Calculated properties

In5AlN3As3 in Cm, No. 8, Se_As (site 2 of 3), 1 in 9 by LDA (remark: doubtful: it includes the strain energy of another functional's geometry) -> substitution energy E_sub -0.67 eV
NpS(110) surface in Fm-3m, No. 225, 9.6 Å film by PET-OMat-S (machine-learned potential) -> specific surface energy 1.18 J/m^2
rock-salt SnSe in Fm-3m, No. 225, Co_Sn, 3.7% Co by GGA-PBEsol -> lattice parameter along the a axis 5.901 Å, doped-site bond distance d_avg, averaged over the 6 nearest neighbours 2.634 Å, relative change in volume per atom -2.226 %
ZrTiAs2Te2(100) surface in Imm2, No. 44, 7.2 Å film by TM -> average DOS within approximately ±0.2 eV of the Fermi level 0.493 states/eV per atom